Q: What does DFT-r2SCAN give for La3Au9In2 in Immm?
A: The mean Bader basin volume (La) is 21.9 Å³, the mean Bader basin volume (Au) is 23.4 Å³ and the mean Bader basin volume (In) is 19.1 Å³.

Q: What does r2SCAN+rVV10 give for C4H6CuO6 in P21/c?
A: The mean Bader basin volume (Cu) is 9.5 Å³, the mean Bader basin volume (H) is 4.3 Å³, the mean Bader basin volume (C) is 6.4 Å³ and the mean Bader basin volume (O) is 14.8 Å³.

Task: estimate the DFT-r2SCAN result for Zn5In in C2/m.
Answer: mean Bader basin volume (Zn) 16.1 Å³ and mean Bader basin volume (In) 22.5 Å³

Q: What does DFT-r2SCAN give for La2AgAl7 in P4mm?
A: The mean Bader basin volume (La) is 23.7 Å³, the mean Bader basin volume (Ag) is 30.0 Å³ and the mean Bader basin volume (Al) is 19.1 Å³.

Q: What does r2SCAN+U give for Fe2Mo3O12 in Pbcn?
A: The mean Bader basin volume (Fe) is 7.5 Å³, the mean Bader basin volume (Mo) is 11.4 Å³ and the mean Bader basin volume (O) is 17.7 Å³.

Q: What does r2SCAN+U give for EuMn2O5 in Pbam?
A: The mean Bader basin volume (Eu) is 14.5 Å³, the mean Bader basin volume (Mn) is 7.8 Å³ and the mean Bader basin volume (O) is 12.2 Å³.

Task: estimate the r2SCAN+U+rVV10 result for KZnVCl6 in C2/c.
Answer: mean Bader basin volume (K) 21.6 Å³, mean Bader basin volume (Zn) 10.2 Å³, mean Bader basin volume (V) 9.3 Å³ and mean Bader basin volume (Cl) 30.8 Å³

Task: estimate the r2SCAN+rVV10 result for CsLiTlSb in R3m.
Answer: mean Bader basin volume (Cs) 42.9 Å³, mean Bader basin volume (Li) 4.3 Å³, mean Bader basin volume (Tl) 39.8 Å³ and mean Bader basin volume (Sb) 53.4 Å³

Task: estimate the DFT-r2SCAN result for Zr2IrSi in Amm2.
Answer: mean Bader basin volume (Zr) 14.1 Å³, mean Bader basin volume (Ir) 25.4 Å³ and mean Bader basin volume (Si) 20.5 Å³

Q: What does DFT-r2SCAN give for Sr6AgZn2 in C2/m?
A: The mean Bader basin volume (Sr) is 32.3 Å³, the mean Bader basin volume (Ag) is 59.1 Å³ and the mean Bader basin volume (Zn) is 48.8 Å³.

Q: What does DFT-r2SCAN give for Ba2CeAg5S6 in C2/m?
A: The mean Bader basin volume (Ag) is 20.2 Å³, the mean Bader basin volume (Ba) is 26.3 Å³, the mean Bader basin volume (Ce) is 20.1 Å³ and the mean Bader basin volume (S) is 26.6 Å³.

Task: estimate the r2SCAN+rVV10 result for K2TlSnCl5 in Cmc2_1.
Answer: mean Bader basin volume (K) 22.1 Å³, mean Bader basin volume (Tl) 32.0 Å³, mean Bader basin volume (Sn) 22.5 Å³ and mean Bader basin volume (Cl) 32.3 Å³

Task: estimate the DFT-r2SCAN result for FeRh2 in Cm.
Answer: mean Bader basin volume (Fe) 10.6 Å³ and mean Bader basin volume (Rh) 14.7 Å³

Task: estimate the DFT-r2SCAN result for Ba6H8S in R-3.
Answer: mean Bader basin volume (Ba) 31.4 Å³, mean Bader basin volume (H) 16.7 Å³ and mean Bader basin volume (S) 35.6 Å³

Task: estimate the DFT-r2SCAN result for La6RuAg2 in P2_1/c.
Answer: mean Bader basin volume (La) 30.7 Å³, mean Bader basin volume (Ru) 27.8 Å³ and mean Bader basin volume (Ag) 33.6 Å³

Task: estimate the DFT-r2SCAN result for YVSn in P4/nmm.
Answer: mean Bader basin volume (Y) 17.8 Å³, mean Bader basin volume (V) 16.4 Å³ and mean Bader basin volume (Sn) 35.9 Å³